DFT results

MgS (P63mc) was studied in PBE0@PBE, where its theoretical band gap E$_{g}$ equals 5.22 eV.
Within r2SCAN, TaWMoP$_{3}$ (Cm, no. 8) is found to have a density of states within about 0.4 eV of the Fermi energy of 0.427 states/eV per atom.
Within PBE, a (110) slab of SnSeS (Imma, no. 74) (film thickness 5.4 Å) is found to have an ionization potential of 5.71 eV.
Within r2SCAN, the As$_\text{i}^{0}$ defect in NaMgAs (P4/nmm, no. 129) (pure-element reservoirs, 48-atom supercell) is found to have a defect formation enthalpy ΔH$_{f}$ of 1.97 eV.